DFT results

Within DD-PBE0 on r2SCAN+rVV10 geometries, perovskite BaTiO3 with 2 Ba replaced by Ca and 2 Ti by Zr in a supercell of 8 formula units (space group Cm, single quasi-random configuration, relaxed stress-free cell) (remark: not checked against measurements; its symmetry isn't settled) is found to have a calculated Eg of 4.10 eV.
a bilayer of GaSe-type GaInS2 (S-Ga-In-S from the bottom) on GaSe in AbbA CaaC stacking (stacking notation starts at the bottom, capitals mark anions, common in-plane lattice imposed on the layers) was studied in r2SCAN+rVV10 (remark: not checked against measurements), where its calculated Eg equals 1.81 eV.
Within HSE06 on r2SCAN+rVV10 geometries, anion-substituted WZ GaN ([As] = 4.17% of anions) (Ga48N46As2 cell relaxed to zero stress, spatially uniform P reversal passing through the layered hexagonal configuration) is found to have a calculated Eg (at the transition state) of 2.24 eV.
Within HSE06 on r2SCAN+rVV10 geometries, polar orthorhombic (Pca21) ZrO2 with Ti on 12.5% of the cation sites ((001) film at 0% biaxial strain, one quasi-random Zr28Ti4O64 cell, uniform polarization reversal with the polar and spacer layers swapping roles) is found to have a calculated Eg (at the transition state) of 4.80 eV.
perovskite SrTiO3 with 4 Ba for Sr in 8 formula units (one quasi-random cell, (111) film at 0% biaxial strain, space group Cc) was studied in DFT (PBEsol) (remark: not checked against measurements; for one orientation of the dopants), where its calculated Eg equals 2.11 eV.
(Mg, Ti) co-doped layered hexagonal AlN with 8.33% Mg and 8.33% Ti on the cation sites, layers held flat (on a wurtzite-phase (0001) template at +3% epitaxial strain, single quasirandom Al40Mg4Ti4N48 supercell) was studied in HSE06 on r2SCAN+rVV10 geometries (remark: this method missed its lab check), where its calculated Eg (counting any defect levels) equals 2.29 eV.
Within hybrid DFT (HSE06), Zn- and W-codoped o-Hf0.5Zr0.5O2 (Pca2₁), Zn at 3.12% and W at 3.12% of the cation sublattice (σ = 0, single SQS configuration, Hf15Zr15ZnWO64) (remark: not checked against measurements) is found to have a calculated Eg (counting any defect levels) of 4.06 eV.
Ba- and W-codoped o-Hf0.5Zr0.5O2 (Pca2₁), Ba at 3.12% and W at 3.12% of the cation sublattice (zero external stress, one special quasi-random Hf15Zr15BaWO64 cell, domain-wall-free switching with interchange of the spacer and polar layers) was studied in HSE06 on r2SCAN+rVV10 geometries, where its calculated Eg (at the transition state) equals 4.22 eV.
wurtzite ZnO in which Na replaces 4.17% of the cations and 2.08% of the O sites are left vacant for charge compensation (fully relaxed, one Zn46Na2O47 SQS, uniform switching through the layered hexagonal (P6_3/mmc) structure) was studied in HSE06 on r2SCAN+rVV10 geometries, where its calculated Eg (at the transition state) equals 2.50 eV.
Within DFT (r2SCAN), Ti-doped antipolar orthorhombic Pbca Hf0.5Zr0.5O2 with 12.5% of the cation sites occupied by Ti (in-plane lattice fixed to the polar phase's (001) plane at +2% biaxial strain, most stable orientation of this phase, one Hf14Zr14Ti4O64 special quasirandom structure) (remark: not checked against measurements) is found to have a calculated Eg (counting any defect levels) of 3.25 eV.
Within HSE06 on r2SCAN+rVV10 geometries, antipolar orthorhombic Pbca ZrO2 with an erbium cation fraction of 6.25% and a compensating oxygen-vacancy concentration of 1.56% of O sites (in-plane lattice fixed to the polar phase's (111) plane at 0% biaxial strain, most stable orientation of this phase, one Zr30Er2O63 special quasirandom structure) (remark: not checked against measurements; 4f levels left out) is found to have a calculated Eg (counting any defect levels) of 4.94 eV.
Within HSE06 on r2SCAN+rVV10 geometries, a bilayer of SnSSe (S-Sn-Se from the bottom) in AbC BcA stacking (stacking sequence read from the bottom up, capital letters denote anions) (remark: not checked against measurements) is found to have a calculated Eg of 1.33 eV.
Sc-substituted polar orthorhombic HfO2 with Sc on 6.25% of cation sites and 1.56% of the O sites vacant to compensate it (biaxially strained (-2%) (111) film, single Hf30Sc2O63 SQS, coherent polarization reversal, O-crossing path through Pbcm (cation planes traversed)) was studied in HSE06 on r2SCAN+rVV10 geometries, where its calculated Eg (at the transition state) equals 4.61 eV.
Within HSE06 on r2SCAN+rVV10 geometries, α-PbO2-type TiO2 with 4 V for Ti and 1 Ti vacancy in 16 formula units (most stable of the configurations tested, unstressed, C2 space group) (remark: not checked against measurements; the α-PbO2-type cell's phonons weren't tested) is found to have a calculated Eg of 3.49 eV.
polar orthorhombic (Pca21) ZrO2 with Mg on 6.25% of the cation sites and W on 6.25% of the cation sites (stress-free, one quasi-random Zr28Mg2W2O64 cell) was studied in HSE06 on r2SCAN+rVV10 geometries (remark: not checked against measurements), where its calculated Eg (counting any defect levels) equals 4.03 eV.
Within rev-vdW-DF2, bilayer MoSi2N4 in the parallel AbBcBbA BcCaCcB configuration (+2% equibiaxial strain, bottom-up stacking notation, uppercase anions) (remark: not checked against measurements) is found to have a calculated Eg of 1.15 eV.
Within HSE06 on r2SCAN+rVV10 geometries, non-polar orthorhombic (Pbcn) HfO2 with uncompensated vacancies on 3.12% of the O sites (clamped to the polar phase's (111) plane at +2% biaxial strain, in its own lowest orientation, Hf32O62 cell) (remark: not checked against measurements) is found to have a calculated Eg (counting any defect levels) of 2.01 eV.
Al- and W-codoped o-ZrO2 (Pca2₁), Al at 6.25% and W at 3.12% of the cation sublattice (fully relaxed, one Zr29Al2WO64 SQS, uniform shift-across (SA) switching path through Pbcm, O passing through the cation planes) was studied in HSE06 on r2SCAN+rVV10 geometries, where its calculated Eg (at the transition state) equals 3.97 eV.
t-Hf0.5Zr0.5O2 (P42/nmc) with 3.12% N on the anion sites and 1.56% compensating O vacancies (per O site) (in-plane lattice fixed to the polar phase's (111) plane at +2% biaxial strain, most stable orientation of this phase, one Hf16Zr16O61N2 special quasirandom structure) was studied in HSE06 on r2SCAN+rVV10 geometries (remark: not checked against measurements; the tetragonal cell is distorted, and is tetragonal only on average), where its calculated Eg (counting any defect levels) equals 5.21 eV.
(Y, P) co-doped rutile TiO2 with 1 Y and 1 P on Ti sites in 16 formula units (most stable of the configurations tested, unstressed, P1 space group) was studied in HSE06 on r2SCAN+rVV10 geometries (remark: not checked against measurements; the rutile cell can't hold a distortion that may lower it), where its calculated Eg equals 3.60 eV.
monoclinic (P21/c) HfO2 with Sr on 6.25% of the cation sites and Ta on 12.5% of the cation sites (stress-free, one quasi-random Hf26Ta4Sr2O64 cell) was studied in hybrid DFT (HSE06) (remark: not checked against measurements), where its calculated Eg (counting any defect levels) equals 5.19 eV.
wurtzite GaN with Cr on 8.33% of the cation sites (stress-free, one quasi-random Ga44Cr4N48 cell) was studied in DFT (LDA) (remark: the same calculation in HSE06 missed its lab check), where its calculated Eg (counting any defect levels) equals 0.00 eV.
layered hexagonal (held flat) AlN with Zn on 8.33% of the cation sites and Sn on 8.33% of the cation sites (stress-free, one quasi-random Al40Zn4Sn4N48 cell) was studied in HSE06 on r2SCAN+rVV10 geometries (remark: this method missed its lab check), where its calculated Eg (counting any defect levels) equals 3.33 eV.
(Ca, Hf) co-doped layered hexagonal AlN with 8.33% Ca and 8.33% Hf on the cation sites, layers held flat (on a wurtzite-phase (0001) template at -1% epitaxial strain, single quasirandom Al40Ca4Hf4N48 supercell) was studied in DFT (r2SCAN) (remark: the same calculation in HSE06 missed its lab check), where its calculated Eg (counting any defect levels) equals 2.33 eV.
Within DD-PBE0 on r2SCAN+rVV10 geometries, (Sc, W) co-doped rutile TiO2 with 2 Sc and 1 W on Ti sites in 16 formula units (lowest-energy config. found, stress = 0, SG Cm) (remark: not checked against measurements; the rutile cell can't hold a distortion that may lower it) is found to have a calculated Eg of 3.08 eV.
zinc-blende-type AlN alloyed with Li and V at cation fractions of 12.5% and 12.5%, respectively (σ = 0, single SQS configuration, Al36Li6V6N48) was studied in HSE06 on r2SCAN+rVV10 geometries (remark: this method missed its lab check), where its calculated Eg (counting any defect levels) equals 0.93 eV.
(Y, Mo) co-doped monoclinic Hf0.5Zr0.5O2 (P21/c) with 12.5% Y and 6.25% Mo on the cation sites (σ = 0, single SQS configuration, Hf13Zr13Y4Mo2O64) was studied in hybrid DFT (HSE06) (remark: not checked against measurements), where its calculated Eg (counting any defect levels) equals 3.19 eV.
Within HSE06 on r2SCAN+rVV10 geometries, a (001) superlattice of anatase TiO2 and ZrO2 (2 and 1 cation planes in turn, stress-free, space group C2/c) (remark: not checked against measurements) is found to have a calculated Eg of 3.96 eV.
antipolar orthorhombic Pbca Hf0.5Zr0.5O2 with a calcium cation fraction of 6.25% and a compensating oxygen-vacancy concentration of 3.12% of O sites (in-plane lattice fixed to the polar phase's (111) plane at -2% biaxial strain, most stable orientation of this phase, one Hf15Zr15Ca2O62 special quasirandom structure) was studied in DFT (LDA) (remark: not checked against measurements), where its calculated Eg (counting any defect levels) equals 3.85 eV.
Within hybrid DFT (HSE06), (Ba, W) co-doped monoclinic ZrO2 (P21/c) with 3.12% Ba and 3.12% W on the cation sites (σ = 0, single SQS configuration, Zr30BaWO64) (remark: not checked against measurements) is found to have a calculated Eg (counting any defect levels) of 3.78 eV.
h-BN-like GaN with 16.7% In substitution on the cation sublattice, layers constrained to be planar (on a wurtzite-phase (0001) template at +3% epitaxial strain, single quasirandom Ga40In8N48 supercell) was studied in HSE06 on r2SCAN+rVV10 geometries (remark: this method missed its lab check), where its calculated Eg (counting any defect levels) equals 2.39 eV.
antipolar orthorhombic Pbca Hf0.5Zr0.5O2 with a gallium cation fraction of 12.5% and a compensating oxygen-vacancy concentration of 3.12% of O sites (in-plane lattice fixed to the polar phase's (001) plane at +2% biaxial strain, most stable orientation of this phase, one Hf14Zr14Ga4O62 special quasirandom structure) was studied in DFT (r2SCAN) (remark: not checked against measurements), where its calculated Eg (counting any defect levels) equals 4.23 eV.